First-principles data

r2SCAN+rVV10 gives As2Te3O11 (P-1, #2) (at 300 K) an a-axis lattice thermal conductivity of a single 100 nm grain of 3.7 W/(m K), a phonon thermal conductivity in the b direction inside one 100 nm grain of 1.9 W/(m K) and a lattice thermal conductivity along the c axis within a single 100 nm grain of 2.4 W/(m K). r2SCAN+rVV10 gives Zr2Se3S (Pmn21, #31) (at 600 K) an a-axis lattice thermal conductivity of a single 100 nm grain of 3.2 W/(m K), a phonon thermal conductivity in the b direction inside one 100 nm grain of 2.9 W/(m K) and a lattice thermal conductivity along the c axis within a single 100 nm grain of 0.55 W/(m K). r²SCAN predicts that Rh2(SeO3)3 (P63/m, #176) (at 600 K) has an a-axis lattice thermal conductivity of a single 100 nm grain of 1.4 W/(m K), a phonon thermal conductivity in the b direction inside one 100 nm grain of 1.4 W/(m K) and a lattice thermal conductivity along the c axis within a single 100 nm grain of 4.0 W/(m K). r2SCAN+rVV10 predicts that Sr2Bi2Se5 (P-3m1, #164) (at 300 K) has an a-axis lattice thermal conductivity of a single 100 nm grain of 2.0 W/(m K), a phonon thermal conductivity in the b direction inside one 100 nm grain of 2.0 W/(m K) and a lattice thermal conductivity along the c axis within a single 100 nm grain of 0.49 W/(m K). r²SCAN predicts that Sc4Zr3O12 (P-1, #2) (at 600 K) has an a-axis lattice thermal conductivity of a single 100 nm grain of 2.0 W/(m K), a phonon thermal conductivity in the b direction inside one 100 nm grain of 2.1 W/(m K) and a lattice thermal conductivity along the c axis within a single 100 nm grain of 2.0 W/(m K). r2SCAN+U predicts that VB2O4 (C2/c, #15) (at 300 K) has an a-axis lattice thermal conductivity of a single 100 nm grain of 19 W/(m K), a phonon thermal conductivity in the b direction inside one 100 nm grain of 21 W/(m K) and a lattice thermal conductivity along the c axis within a single 100 nm grain of 27 W/(m K). r2SCAN+U gives MgNiPdO4 (Imma) (at 600 K) an a-axis lattice thermal conductivity of a single 100 nm grain of 7.3 W/(m K), a phonon thermal conductivity in the b direction inside one 100 nm grain of 10 W/(m K) and a lattice thermal conductivity along the c axis within a single 100 nm grain of 6.6 W/(m K). r2SCAN+rVV10 gives Sr2ZnBiAs (P21/m, #11) (at 300 K) an a-axis lattice thermal conductivity of a single 100 nm grain of 0.69 W/(m K), a phonon thermal conductivity in the b direction inside one 100 nm grain of 1.7 W/(m K) and a lattice thermal conductivity along the c axis within a single 100 nm grain of 0.68 W/(m K). r2SCAN+U gives GaV2O5 (C2/c, #15) (at 300 K) an a-axis lattice thermal conductivity of a single 100 nm grain of 3.9 W/(m K), a phonon thermal conductivity in the b direction inside one 100 nm grain of 3.5 W/(m K) and a lattice thermal conductivity along the c axis within a single 100 nm grain of 2.6 W/(m K). r2SCAN+rVV10 predicts that BaAu2S2 (I41/amd, #141) (at 300 K) has an a-axis lattice thermal conductivity of a single 100 nm grain of 1.6 W/(m K), a phonon thermal conductivity in the b direction inside one 100 nm grain of 1.6 W/(m K) and a lattice thermal conductivity along the c axis within a single 100 nm grain of 0.84 W/(m K). r2SCAN+rVV10 predicts that K4HgAs2 (R-3m, #166) (at 300 K) has an a-axis lattice thermal conductivity of a single 100 nm grain of 0.88 W/(m K), a phonon thermal conductivity in the b direction inside one 100 nm grain of 0.88 W/(m K) and a lattice thermal conductivity along the c axis within a single 100 nm grain of 0.84 W/(m K). r2SCAN+rVV10 predicts that ZrP2S7 (Fddd, #70) (at 300 K) has an a-axis lattice thermal conductivity of a single 100 nm grain of 1.1 W/(m K), a phonon thermal conductivity in the b direction inside one 100 nm grain of 1.4 W/(m K) and a lattice thermal conductivity along the c axis within a single 100 nm grain of 1.6 W/(m K). r²SCAN predicts that SrMg2MoN4 (Pmn21, #31) (at 300 K) has an a-axis lattice thermal conductivity of a single 100 nm grain of 5.7 W/(m K), a phonon thermal conductivity in the b direction inside one 100 nm grain of 3.1 W/(m K) and a lattice thermal conductivity along the c axis within a single 100 nm grain of 4.5 W/(m K). r²SCAN predicts that RbNdO2 (R-3m) (at 600 K) has an a-axis lattice thermal conductivity of a single 100 nm grain of 2.8 W/(m K), a phonon thermal conductivity in the b direction inside one 100 nm grain of 2.8 W/(m K) and a lattice thermal conductivity along the c axis within a single 100 nm grain of 1.2 W/(m K). r2SCAN+rVV10 gives alpha-ZnCl2 (at 300 K) an a-axis lattice thermal conductivity of a single 100 nm grain of 0.80 W/(m K), a phonon thermal conductivity in the b direction inside one 100 nm grain of 0.80 W/(m K) and a lattice thermal conductivity along the c axis within a single 100 nm grain of 1.4 W/(m K). r2SCAN+rVV10 predicts that Ba2La2Se5 (Cmce) (at 300 K) has an a-axis lattice thermal conductivity of a single 100 nm grain of 1.0 W/(m K), a phonon thermal conductivity in the b direction inside one 100 nm grain of 0.98 W/(m K) and a lattice thermal conductivity along the c axis within a single 100 nm grain of 1.2 W/(m K). r2SCAN+rVV10 predicts that LaHICl (P63mc) (at 300 K) has an a-axis lattice thermal conductivity of a single 100 nm grain of 5.3 W/(m K), a phonon thermal conductivity in the b direction inside one 100 nm grain of 5.3 W/(m K) and a lattice thermal conductivity along the c axis within a single 100 nm grain of 0.53 W/(m K). r2SCAN+U gives Li2NiO3 (C2/m) (at 300 K) an a-axis lattice thermal conductivity of a single 100 nm grain of 11 W/(m K), a phonon thermal conductivity in the b direction inside one 100 nm grain of 11 W/(m K) and a lattice thermal conductivity along the c axis within a single 100 nm grain of 6.0 W/(m K). r²SCAN predicts that Ba3MoO6 (R-3) (at 300 K) has an a-axis lattice thermal conductivity of a single 100 nm grain of 1.9 W/(m K), a phonon thermal conductivity in the b direction inside one 100 nm grain of 1.9 W/(m K) and a lattice thermal conductivity along the c axis within a single 100 nm grain of 1.7 W/(m K). r2SCAN+rVV10 gives CsTmCdTe3 (Cmcm, #63) (at 300 K) an a-axis lattice thermal conductivity of a single 100 nm grain of 1.3 W/(m K), a phonon thermal conductivity in the b direction inside one 100 nm grain of 0.38 W/(m K) and a lattice thermal conductivity along the c axis within a single 100 nm grain of 0.98 W/(m K). r²SCAN gives rhombohedral Cr2S3 (at 600 K) an a-axis lattice thermal conductivity of a single 100 nm grain of 5.4 W/(m K), a phonon thermal conductivity in the b direction inside one 100 nm grain of 5.4 W/(m K) and a lattice thermal conductivity along the c axis within a single 100 nm grain of 3.7 W/(m K). r²SCAN predicts that Ba2ZnSe2F2 (P-4m2, #115) (at 300 K) has an a-axis lattice thermal conductivity of a single 100 nm grain of 3.3 W/(m K), a phonon thermal conductivity in the b direction inside one 100 nm grain of 3.3 W/(m K) and a lattice thermal conductivity along the c axis within a single 100 nm grain of 1.7 W/(m K). r2SCAN+rVV10 gives InSbS (Cm) (at 600 K) an a-axis lattice thermal conductivity of a single 100 nm grain of 1.1 W/(m K), a phonon thermal conductivity in the b direction inside one 100 nm grain of 2.2 W/(m K) and a lattice thermal conductivity along the c axis within a single 100 nm grain of 0.65 W/(m K). r2SCAN+U gives LuWO4 (P2/c) (at 300 K) an a-axis lattice thermal conductivity of a single 100 nm grain of 4.9 W/(m K), a phonon thermal conductivity in the b direction inside one 100 nm grain of 3.3 W/(m K) and a lattice thermal conductivity along the c axis within a single 100 nm grain of 5.0 W/(m K).